Calculated properties

B19 MoRh [Pmma], +2% biaxial strain in the (100) plane
functional: vdW-DF3-opt2
DOS within ~0.2 eV of E_F: 0.874 states/eV per atom
⟨v_F⟩: 4.545 10⁵ m/s

C₁₇Fe₅NiO₁₆ [P1̄]
functional: optB86b-vdW+U
computed minimum direct energy gap: 1.766 eV

Zr₂SiC [P6₃/mmc], lattice fixed to that of Nb₂SiC
functional: LAK
DOS within ~0.2 eV of E_F: 0.366 states/eV per atom

β-yttrium disilicate [C2/m]
functional: MGGAC
computed E_gap: 5.73 eV

BaHSI [P6₃mc]
functional: HSE
computed E_gap: 4.95 eV

CdMg₄Se₃Te₂ [Cm]
functional: GGA-PBEsol
lowest q = 0 optical phonon frequency ν_opt (minus sign if imaginary): 36.16 cm⁻¹

CaScCu₂Ge₂ [P3̄m1]
functional: MACE-MPA-0 (machine-learned potential)
isotropic shear modulus μ (Hill approximation): 44.86 GPa
VRH-averaged elastic modulus E: 110.2 GPa
stiffness matrix element C11: 169.8 GPa
stiffness matrix element C12: 45.24 GPa
stiffness matrix element C13: 33.50 GPa
stiffness matrix element C33: 82.61 GPa

CaCdMn₈As₄ [P2/m]
functional: HSE12
computed E_gap: 0.00 eV

Au₇Si [Fm3̄m]
functional: TM
DOS within ~0.2 eV of E_F: 0.285 states/eV per atom

Mg₂Sc₆O [Fm3̄m]
functional: LDA
DOS within ~0.2 eV of E_F: 1.153 states/eV per atom

Pd₅Sn₂ [P4/mmm]
functional: MACE-MPA-0 (machine-learned potential)
formation enthalpy: -0.48 eV/atom

K2CeAg2S4 [C2/m], -4.5% uniaxial strain along [001]
functional: r²SCAN
average volume per atom: 24.0 Å³ per atom

RbScGaF₇ [Amm2], uniaxial strain ε = -2.4% along [001]
functional: HSE
average volume per atom: 13.5 Å³ per atom

Cd3Be2STe4 [Cm], +3% shear strain between [010] and [100]
functional: HSE
computed minimum direct energy gap: 1.980 eV
hole effective mass m_h* harmonically averaged over directions: 0.321 m_0
E_strain: 1.340 meV atom⁻¹
shearing stress: 0.520 GPa

AgCeCu2 [P63/mmc]
functional: MS1
net magnetic moment μ: 0.25 μB/atom

Cs₂NiBrCl₅ [I4mm], (001) biaxial strain, ε = +1.2%
functional: sX-LDA
CBM effective mass: 1.09 m_0

C₈H₆N₂O₂Te₄ [P1̄], 1.5 GPa
functional: r²SCAN
DOS within ~0.4 eV of E_F: 0.067 states/eV per atom

K₂Au₂ZrTe₄ [C2]
functional: r²SCAN
remark: doubtful: this method may have relaxed the cell to another structure than the given one
computed E_gap: 0.70 eV

CuSbAs₂ [I4̄2d], (001) biaxial strain, ε = -3%
functional: HSE
DOS within ~0.2 eV of E_F: 0.033 states/eV per atom

Si₅S₆ [C2/m], uniaxial strain ε = -1.6% along [100]
functional: r²SCAN
DOS within ~0.4 eV of E_F: 0.274 states/eV per atom
E_strain: 0.923 meV atom⁻¹
uniaxial stress σ (positive in tension): -1.019 GPa

BaZnGa₂Ge [C2]
functional: optB88-vdW
remark: doubtful: it includes the strain energy of another functional's geometry
formation enthalpy: -0.44 eV/atom

K2MnGeF6 [R-3], +1% biaxial strain in the (0001) plane
functional: GGA-PBEsol
net magnetic moment μ: 0.50 μB/atom

Y₂H₂BrI₃ [P3̄m1], P3̄m1 configuration, 5% heteroatomic pairs
functional: PET-OMAD-S (machine-learned potential)
remark: doubtful: it includes the strain energy of another functional's geometry
energy relative to the P3m1 ordering with 20% unlike pairs: 0.171 meV atom⁻¹

Mo₈Ru [I4/mmm]
functional: optB88-vdW
DOS within ~0.2 eV of E_F: 0.934 states/eV per atom